According to DFT-r2SCAN, orthorhombic Cs4Mo3O10(OH)2 in #43 has a theoretical density of 3.74 g/cm3, an E_hull (compound itself excluded from the hull) of 35 meV atom⁻¹ and a cohesive energy of 4.84 eV per atom.
According to DFT-PBE, BaSrGe2 in Pmmn has a theoretical density of 4.90 g/cm3, an E_hull (compound itself excluded from the hull) of 1 meV atom⁻¹, a cohesive energy of 3.36 eV per atom and a total DOS at the Fermi energy of 0.31 per eV per atom.
According to DFT-r2SCAN, orthorhombic Sr3Pd2As2 in #71 has a theoretical density of 5.66 g/cm3, a cohesive energy of 3.79 eV per atom and a total DOS at the Fermi energy of 0.31 per eV per atom.
According to r2SCAN+rVV10, hexagonal Cu3PS4 in #186 has a theoretical density of 4.28 g/cm3, an E_hull (compound itself excluded from the hull) of 27 meV atom⁻¹ and a cohesive energy of 3.88 eV per atom.
At the DFT-r2SCAN level, tetragonal ScCoNiSi2 in #129 shows a theoretical density of 5.36 g/cm3, a cohesive energy of 5.31 eV per atom and a total DOS at the Fermi energy of 0.479 per eV per atom.
Experiment gives Ca2Si (Pnma) a density of 2.17 g/cm³ (PbCl2 type). At the DFT-r2SCAN level, orthorhombic Ca2Si in #62 shows a theoretical density of 2.18 g/cm3, an E_hull (compound itself excluded from the hull) of -43 meV atom⁻¹ and a cohesive energy of 3.49 eV per atom.
At the r2SCAN+rVV10 level, tetragonal Rb2NaHoCl6 in #87 shows a theoretical density of 3.32 g/cm3 and an E_hull (compound itself excluded from the hull) of -14 meV atom⁻¹.
According to DFT-r2SCAN, orthorhombic KNb2O4 in #25 has a theoretical density of 4.71 g/cm3, an E_hull (compound itself excluded from the hull) of 34 meV atom⁻¹, a cohesive energy of 6.17 eV per atom and a total DOS at the Fermi energy of 0.30 per eV per atom.